Within rev-vdW-DF2, 2H-CdI₂ is found to have a lowest optical phonon at the zone centre (negative if imaginary) of 55.46 cm⁻¹, a mean lattice thermal conductivity at 300 K of 0.878 W/(m K), a lattice thermal conductivity across the c axis at 300 K of 1.101 W/(m K), a lattice thermal conductivity along the c axis at 300 K of 0.431 W/(m K) and a mean lattice thermal conductivity at 300 K with a single isotope of each element of 0.879 W/(m K).

PtNi3Al4 in Im-3m was studied in LDA, where its density of states within about 0.2 eV of the Fermi level equals 0.380 states/eV per atom.